{"compound": "Cu₂P", "system": "(111) slab, ~12 Å thick, outermost Cu replaced by Pd", "method": "HISS+SOC", "density of states within about 0.2 eV of the Fermi level [states/eV per atom]": 0.386}
{"compound": "Bi₂Ca₂Te₃SeBr₂", "space_group": "Cm, #8", "method": "TM", "remark": "doubtful: it includes the strain energy of another functional's geometry", "energy of formation [eV per atom]": -1.11}
{"compound": "In₃Pd₇", "space_group": "C2/m, #12", "method": "MACE-MPA-0 (machine-learned potential)", "shear modulus (Hill average) [GPa]": 42.84, "Young's modulus (Hill average) [GPa]": 115.2, "Poisson's ratio (Hill average)": 0.345, "longitudinal speed of sound in a polycrystal [km/s]": 4.109, "transverse speed of sound in a polycrystal [km/s]": 2.000, "elastic Debye temperature [K]": 260.7}
{"compound": "InCu₃Au₄", "space_group": "C2/m, #12", "system": "neutral Au_In, 32-atom host supercell, chemical potentials taken from the elemental phases", "method": "optB86b-vdW", "remark": "doubtful: it includes the strain energy of another functional's geometry", "defect formation energy [eV]": 0.37}
{"compound": "FeMnSi", "space_group": "P6̄2m, #189", "method": "r2SCAN", "remark": "without LO-TO splitting", "top optical phonon [cm⁻¹]": 420}
{"compound": "Bi₂AgSbTe₄", "space_group": "I4/mmm, #139", "method": "r2SCAN", "density of states within about 0.4 eV of the Fermi level [states/eV per atom]": 0.457}
{"compound": "In₅Rh₂Ba(010) surface", "space_group": "Immm, #71", "system": "15.6 Å thick film", "method": "r2SCAN", "work function [eV]": 3.70}
{"compound": "AuK₅Cl₄(010) surface", "space_group": "C2/m, #12", "system": "4.4 Å thick film", "method": "PBEsol", "surface energy [J/m²]": 0.22}